* CuInSO in C2/m: GGA-PBEsol transverse speed of sound in a polycrystal 1.913 km/s, elastic Debye temperature 249.0 K
* RhCu2Ga in #123, +2% uniaxial strain along [110]: SevenNet-0 (machine-learned potential) volume 13.1 Å³/atom
* Ca4CdAs in #123: BEEF-vdW (remark: without LO-TO splitting) highest zone-center phonon frequency 181 cm-1
* Mg2Hg5STe6 in #160: vdW-DF-cx (remark: doubtful: it includes the strain energy of another functional's geometry) formation energy -0.30 eV/atom
* CaY2SnO6 in #146: G0W0+BSE binding energy of the lowest direct exciton 0.547 eV, energy of the lowest bright exciton 4.920 eV, refractive index at 589 nm with excitons 2.047
* MgPb3S4 in #12: GGA-PBEsol lowest optical phonon at the zone centre (negative if imaginary) 50.50 cm⁻¹
* Co2Ni4AlGe5 in #139: r2SCAN+rVV10 volume 12.1 Å³/atom
* V2Co3 in #139, at 4 GPa: r²SCAN volume 11.2 Å³/atom
* Hg5S3Se2 in R3m: r²SCAN formation energy -0.23 eV/atom
* NaHO in #36: G0W0+BSE binding energy of the lowest direct exciton 1.201 eV, energy of the lowest bright exciton 6.456 eV, refractive index at 589 nm with excitons 1.545; vs experimental value: NaHO (orthorhombic, Cmcm): refractive index 1.47 (at 589 nm, middle principal value)
* ordered LiGaSTe0.5Se0.5 in #5: GGA-PBEsol longitudinal speed of sound in a polycrystal 4.042 km/s, transverse speed of sound in a polycrystal 2.180 km/s, elastic Debye temperature 256.4 K
* SrAl2Se4 in I422: GGA-PBEsol (remark: doubtful) hole mass (harmonic mean over directions) 0.425 m_e